First-principles data

Formula	Space group	System	Theory	Remark	Calculated band gap [eV]
intermetallic MgYPd4Sn2	R-3m, no. 166	-	HISS	-	0.00
intermetallic Ti8Ir2Ga	C2/m, no. 12	-	PBEsol+DMFT	-	0.00
HfTiN2	I41/amd	(001) surface, 6.5 Å film	HLE17	-	0.00
Nb2Au	-	(100) film, about 8 Å thick	DFT-HSE06	-	0.00
B4GaP4Sb	I-4, no. 82	-	DFT-HSE06	-	1.68
strontium nickel silver germanide (SrNiAgGe)	P4/nmm, no. 129	(100)-oriented surface, 4.0-Å-thick slab	vdW-DF3-opt2	-	0.00
hexagonal YH3O3	P63/m	(0001) surface, 5.2 Å film	HSE12s	-	5.63
intermetallic Nb2Fe3Al	P6_3/mmc, no. 194	-	DFT-HSE06	-	0.00
titanium cobalt silicide (TiCoSi4)	R-3m, no. 166	(11-20)-oriented surface, 9.0-Å-thick slab	DFT-PBEsol	-	0.00
intermetallic AgIn5(010) surface	Cmmm, no. 65	6.5-Å-thick slab	DFT-r2SCAN	-	0.00
intermetallic Rh3Sn(10-10) surface	P6_3/mmc, no. 194	14.5-Å-thick slab	DFT-HSE06	-	0.00
AsSbTe3	C2/m, no. 12	two-dimensional structure, 2-layer-thick film	HSE03	-	0.59
rubidium sodium lanthanum fluoride (Rb2NaLaF6)	I4/m, no. 87	(100)-oriented surface, 12.7-Å-thick slab	DFT-HSE06	-	6.56
intermetallic Co4Zn(110) surface	I4/m, no. 87	7.8-Å-thick slab	DFT-HSE06	-	0.00
BSe	Fmm2, no. 42	two-dimensional structure, 2-layer-thick film	r2SCAN+D3(BJ)	doubtful: the cell may not be fully relaxed	2.58
intermetallic La2IrPd	P4/mmm, no. 123	-	DFT-HSE06	-	0.00